{"compound": "ordered Ga₀.₂₅Al₀.₇₅As", "space_group": "Amm2", "method": "HSE06", "calculated largest energy gap near the Fermi level [eV]": 2.000, "calculated energy gap between occupied and unoccupied states [eV]": 2.000, "expt.": "Ga0.25Al0.75As (alloy, F-43m): band gap = 2.0 eV (300 K, indirect, Schottky barrier photoresponse)"}
{"compound": "Mg3MnTe4", "space_group": "P-4m2", "system": "Cu substituting for Mn, 1 in 4", "method": "r2SCAN0", "calculated largest energy gap near the Fermi level [eV]": 2.380, "calculated energy gap between occupied and unoccupied states [eV]": 1.032, "net spin magnetic moment per cell [μB]": 4, "max. atomic spin moment ms [μB]": 4.498}
{"compound": "zirconium dioxide (100)", "space_group": "P4₂/nmc", "system": "7.2 Å thick layer", "method": "PBE", "remark": "doubtful: it includes the strain energy of another functional's geometry", "E_surf [J/m^2]": 0.9, "expt.": "ZrO2 (tetragonal, P42/nmc): mean surface energy = 0.9 J/m² (powder, nanostructure, surface enthalpy, nanocrystalline, area from XRD crystallite size, oxide melt solution calorimetry)"}
{"compound": "WMoSTe3", "space_group": "P3m1", "system": "neutral Mo-on-W antisite, 24-atom cell", "method": "SCAN", "calculated largest energy gap near the Fermi level [eV]": 0.530, "calculated energy gap between occupied and unoccupied states [eV]": 0.530}
{"compound": "Hf3ZnCo2Ga3", "space_group": "P-6", "method": "PBEsol", "E_form [eV per atom]": -0.6}
{"compound": "TiSn₂S₄Se₂", "space_group": "P-3m1", "system": "neutral V_S (next to 3 Sn), calculated in a cell of 36 atoms", "method": "PBE+D3(BJ)", "mean outward displacement of first-shell atoms from the defect site [Å]": -0.022, "maximum atomic displacement in the host lattice [Å]": 0.172}
{"compound": "YSc₂In₃N₆", "space_group": "C2/m", "method": "PBEsol", "remark": "doubtful: the gap is so narrow that the bands may be inverted", "electron effective mass [m₀]": 0.08}
{"compound": "NbS₂Cl₂", "space_group": "C2/m", "method": "LDA", "calculated electronic band gap [eV]": 1.2, "expt.": "band gap = 1.89 eV (single crystal, 298 K, indirect, optical absorption)"}
{"compound": "Ga₄AlP₄As (100)", "space_group": "Imm2", "system": "5.8 Å thick layer", "method": "PBEsol", "electron affinity [eV]": 5.1}
{"compound": "Ga₂Al₂N₃Sb", "space_group": "Pm", "system": "neutral Sb_Ga (next to 1 N), 32-atom supercell, elemental reference states", "method": "PET-OMat-S (machine-learned potential)", "defect formation enthalpy ΔHf [eV]": 0.8}
{"compound": "Mg3P2", "space_group": "P-3m1", "system": "(11-20) surface, 8.3 Å film", "method": "PBEsol", "electron affinity [eV]": 3.5}
{"compound": "β-Ge3N4", "space_group": "P63/m", "system": "(0001) surface, 6.2 Å film", "method": "PBE+D3(BJ)", "calculated electronic band gap [eV]": 1.1}
{"compound": "ordered W₀.₅Mo₀.₅Se₂", "space_group": "Pmma", "system": "two-dimensional structure, 1-layer", "method": "PBE", "electron affinity [eV]": 3.6}
{"compound": "Pd₂AuSn₂ (11-20)", "space_group": "P3m1", "system": "8.9 Å thick layer", "method": "PBEsol", "WF [eV]": 4.6}
{"compound": "In2Ga2AlAs3P2", "space_group": "Cm", "method": "PBEsol", "electron effective mass [m₀]": 0.05}
{"compound": "gallium telluride", "space_group": "R3m", "system": "two-dimensional structure, 1-layer", "method": "PBE+D3(BJ)", "electron affinity [eV]": 3.8}
{"compound": "rutile SnO2", "space_group": "P42/mnm", "system": "(110) surface, 13.5 Å film", "method": "HSE06@PBE", "calculated Eg^dir [eV]": 2.482, "expt.": "SnO2 (P42/mnm): band gap = 3.7 eV (n-type)"}
{"compound": "Cu₂IrOsO₆", "space_group": "R-3", "method": "PBE+U", "remark": "doubtful: it includes the strain energy of another functional's geometry", "mixing enthalpy with respect to R-3c CuOsO₃ and R-3c CuIrO₃ [meV per atom]": -17.55}
{"compound": "ZnO", "space_group": "P42/mnm", "system": "(100) surface, 8.3 Å film", "method": "r2SCAN+D3(BJ)", "ionization energy [eV]": 5.7, "expt.": "ZnO (P63mc): ionisation energy = 8 eV (approximate)"}
{"compound": "WSiC₂", "space_group": "P3m1", "system": "P_C (next to 3 Si and 1 W), 25% P-doped", "method": "PBE", "density of states within about 0.4 eV of the Fermi energy [states/eV per atom]": 0.431}
{"compound": "ordered Ge₀.₄Si₀.₆", "space_group": "R3m", "system": "Al_Si (site 5 of 6), 1 of 24 replaced", "method": "MACE-MPA-0 (machine-learned potential)", "energy of substitution [eV]": 0.2}
{"compound": "AlNO₄", "space_group": "I-4", "method": "r2SCAN+rVV10", "calculated electronic band gap [eV]": 6.3}
{"compound": "RuFe", "space_group": "Pm-3m", "system": "(110) surface, 10.5 Å film", "method": "PBE", "E_surf [J/m^2]": 2.3}
{"compound": "Co₃Ag", "space_group": "Pm-3m", "method": "EAM (force field)", "volume per atom [Å^3/atom]": 13}
{"compound": "CdI2-type magnesium iodide", "system": "neutral Mg_I, calculated in a cell of 27 atoms", "method": "r2SCANh", "max. atomic spin moment ms [μB]": 0.038}
{"compound": "ordered Mg₀.₅Zn₀.₅Se", "space_group": "P3m1", "system": "neutral V_Mg (site 2 of 3), calculated in a cell of 36 atoms", "method": "vdW-DF", "remark": "doubtful: the moment doesn't fit the electron count, so bands are partly filled on this k-mesh", "net spin magnetic moment per cell [μB]": 1.156, "max. atomic spin moment ms [μB]": 0.273}
{"compound": "Ga₃AsSb₂ (100)", "space_group": "Imm2", "system": "8.6 Å thick layer", "method": "HSE03", "calculated electronic band gap [eV]": 1.2}
{"compound": "Cd₂ZnS₃", "space_group": "C2", "method": "r2SCAN", "E_form [eV per atom]": -0.9}
{"compound": "ordered Sc₀.₇₅Al₀.₂₅N", "space_group": "I4/mmm", "system": "neutral V_Al, calculated in a cell of 32 atoms", "method": "PBE", "mean outward displacement of first-shell atoms from the defect site [Å]": 0.200, "maximum atomic displacement in the host lattice [Å]": 0.201}
{"compound": "GaBP₂", "space_group": "P-4m2", "method": "PBEsol", "remark": "doubtful: the cell and its end members may not have kept one structure", "mixing enthalpy with respect to F-43m BP and F-43m GaP [meV per atom]": 217.9}
{"compound": "AuCuSn₂", "space_group": "P3m1", "system": "In_Sn (site 1 of 6), 16.7% In-doped", "method": "r2SCAN", "density of states within about 0.4 eV of the Fermi energy [states/eV per atom]": 0.324}
{"compound": "lithium metavanadate", "space_group": "C2/c", "method": "PBEsol", "theoretical density [g/cm³]": 2.292, "average nearest-neighbour interatomic distance [Å]": 1.743, "cell length a [Å]": 11.05, "unit-cell edge length b [Å]": 11.55, "unit-cell parameter c [Å]": 5.568, "β angle of the conventional unit cell [degrees]": 120.2, "expt.": "LiVO3 (monoclinic, C2/c): density = 3.0005 g/cm³"}